DFT results

Li2O3Ru in C2/m by r2SCAN => log moment slope with log volume 0.05, hydrostatic bulk modulus 126 GPa